| formula | symmetry | functional | remark | formation energy from the elements [eV/atom] |
|---|---|---|---|---|
| MnPtNi2 | P4/mmm | RPA@PBEsol | doubtful: it includes the strain energy of another functional's geometry | -0.27 |
| Y6Rh2Al5ZnGe4 | Amm2 | r2SCAN+D3(BJ) | - | -0.97 |
| Sr3RuSe6 | R-3c | AM05 | doubtful: it includes the strain energy of another functional's geometry | -1.15 |
| Pb3STe2 | P-3m1 | DFT (r2SCAN) | - | -0.55 |
| Nb2MnAu9 | P4/mmm | PET-OMat-S (machine-learned potential) | - | 0.09 |
| YSe2 | P42/mnm | BLYP | - | -1.40 |
| Au2ZnGa3 | Pn-3m | PET-OMAD-S (machine-learned potential) | - | -0.23 |
| Ca3Ag2Al | P4/mmm | DFT (r2SCAN) | - | -0.26 |
| C6H2Br4 | P21/c | DFT-LDA | doubtful: it includes the strain energy of another functional's geometry | 0.00 |
| TiWPt2Si4 | P2/m | mBEEF | doubtful: it includes the strain energy of another functional's geometry | -0.40 |
| Cs2ReF6 | P-3m1 | OFR2 | doubtful: it includes the strain energy of another functional's geometry | -2.50 |
| MoMnBr5 | C2/c | DFT (r2SCAN) | - | -1.01 |